Computed values

Crystal; Space group; Theory; Calculated band gap E_g [eV]
cubic Cd2P5; F-43m; HSE06; 1.45
orthorhombic GeVO4; Cmcm; HSE06; 3.23